Computed values

Formula; System; Functional; Remark; Result
gaseous PbH3; name: lead trihydride; binary-encounter-Bethe (BEB) theory on Hartree-Fock orbitals with an ωB97M-V threshold; "not checked against measurements; too low, as an outer core shell is left out"; "total electron ionization (EI) cross-section maximum 5.94 Å²; peak position of the electron-impact ionization cross section 50 eV"
gaseous SeOBr2⁻; doublet, anion of: dibromooxoselenium; ωB97X-D3(BJ); -; "charge on the Se atom from Hirshfeld population analysis (HPA) 0.30 e; charge on the O atom from Hirshfeld population analysis (HPA) -0.34 e; Hirshfeld charge on each Br atom -0.48 e; Hirshfeld ρ_s(Se) 0.56; Hirshfeld ρ_s(O) 0.39; Hirshfeld N_α − N_β for each Br atom 0.03"
single Sn-for-W substitution in the uppermost atomic plane of W(100); -; rev-vdW-DF2; this method missed its lab check on pure metals; "substitutional defect formation energy with chemical potentials from solid α-Sn and solid W -1.94 eV; ΔE_seg (this site minus the equivalent site at 4.6 Å depth) -4.08 eV"
an adlayer of C2H4 on Ir(111); 1.03 nm² cell; r2SCAN+rVV10//rev-vdW-DF2; -; "average E_ads at 1.0 adsorbates/nm², negative for exothermic adsorption -1.60 eV; average E_ads at 1.9 adsorbates/nm², negative for exothermic adsorption -1.58 eV; average E_ads at 2.9 adsorbates/nm², negative for exothermic adsorption -1.55 eV; average E_ads at 3.9 adsorbates/nm², negative for exothermic adsorption -1.54 eV; average E_ads at 4.8 adsorbates/nm², negative for exothermic adsorption -1.44 eV; average E_ads at 5.8 adsorbates/nm², negative for exothermic adsorption -1.36 eV"
Mo(110) surface with a 1/2 ML (2×1) oxygen overlayer in threefold sites; Ge atom (bonded to 4 H) of intact adsorbed GeH4, surface concentration Γ = 0.89 nm⁻²; r2SCAN on r2SCAN+rVV10 geometries; at best metastable, as a reacted form is lower; "Bader effective charge of germanium in the ground state 1.25 e; Q_Bader of Ge (final state, incl. core-hole charge) 1.05 e; Bader electrons gained by the adsorbate upon core-hole creation (overestimates the charge transfer) 0.59"
amorphous InGaZnO4; "O atom (bonded to 2 In, 1 Ga and 1 Zn; 2.49 Å from the defect) at an O vacancy holding two H (charge 0; as two H on metals; the missing O was bonded to 2 In, 1 Ga and 1 Zn; nearest metals Ga at 2.1 Å, In at 2.2 Å, Zn at 2.3 Å, In at 2.5 Å and Zn at 3.2 Å)"; LAK on r2SCAN geometries; "such values missed their lab check; a learned potential made the glass"; ¹⁷O NMR quadrupolar coupling parameter C_Q -2.38 MHz
gas-phase reaction SiMe3(NC4H8) → SiMe3 + NC4H8; NC4H8: pyrrolidino; a collision-limit estimate on CCSD(T)//PBE0-D3(BJ); not checked against measurements; "maximum possible log10 k∞ at 200 °C, k∞ in s⁻¹ -24.1; maximum possible log10 k∞ at 300 °C, k∞ in s⁻¹ -16.4; maximum possible log10 k∞ at 400 °C, k∞ in s⁻¹ -11.0"
rutile (TiO2); H at an interstitial site (H_i), charge +1, atom: O with 1 H at 0.98 Å and 3 Ti at 2.11 to 2.13 Å, 1.0 Å from the defect; r2SCAN meta-GGA; -; "ground-state partial charge on oxygen from Bader analysis -1.32 e; O Bader charge variation ΔQ with respect to the perfect lattice -0.15 e"
amorphous Al2O3 with 7.2 OH per nm²; "reaction O-H* + WCl5 → O-WCl4* + HCl at a full inhibitor layer of aniline (bound by aniline + OH* → C6H6N* + H2O; 4.5 per nm²), less one molecule per cell,, 1.11 nm² cell"; HSE06-D3(BJ)//r2SCAN+rVV10; "not checked against measurements; a surface atom is drawn up, over an unknown barrier; an unconfirmed saddle; one patch of a glass that a learned potential made; the slab has a lower form"; "apparent activation energy relative to the separated reactants 1.11 eV; transition-state energy relative to the adsorbed state 1.92 eV; ΔE_TS = E_TS(with inhibitor) − E_TS(without inhibitor), best site on each surface 2.65 eV"
CF2O(a) → CF2(a) + O(a) on the Co(0001) facet; -; rev-vdW-DF2; this method missed its lab check; "activation energy from the adsorbed reactant 0.64 eV; transition-state energy referenced to the vapor-phase reactant 0.14 eV"
non-crystalline In–Ga–Zn oxide with [In]:[Ga]:[Zn] = 2:1:1; "O atom (bonded to 2 In and 1 Ga; 3.89 Å from the defect) at interstitial H (charge -1; as a hydroxyl; nearest metals In at 2.5 Å, In at 2.7 Å, Zn at 2.8 Å, Zn at 2.8 Å and In at 2.9 Å)"; HSE06 on r2SCAN geometries; "such values missed their lab check; a learned potential made the glass; the structure isn't a minimum in HSE06; metals trap two of the electrons, and in HSE06 such forms are almost never as stable as charge +1; includes a lasting rearrangement of the glass"; ¹⁷O NMR quadrupolar coupling parameter C_Q 5.67 MHz
reaction Hdmap* → dmap* + H* on Ni-terminated δ-Ni2Si(100) (axes b < a < c); Hdmap: 1-dimethylamino-2-propanol, dmap: 1-dimethylamino-2-propoxide; rev-vdW-DF2; not checked against measurements; reaction energy at infinite separation of the adsorbed species -0.39 eV